At the DFT-r2SCAN level, LaCoSiN [P4/nmm] shows a Si–N nearest-neighbor distance of 1.78 Å, a Co–Si nearest-neighbor distance of 2.25 Å and a La–N nearest-neighbor distance of 2.50 Å.
At the r²SCAN+rVV10 level, C18H16S2 [P-1] shows a C–H nearest-neighbor distance of 1.08 Å, a C–C nearest-neighbor distance of 1.34 Å and a C–S nearest-neighbor distance of 1.72 Å.
At the DFT-r2SCAN level, La2MgS4 [I-42d] shows a Mg–S nearest-neighbor distance of 2.63 Å and a La–S nearest-neighbor distance of 2.81 Å.
According to DFT-r2SCAN, Hf2MnZn6 [P-3m1] has a Mn–Zn nearest-neighbor distance of 2.49 Å and a Hf–Zn nearest-neighbor distance of 2.93 Å.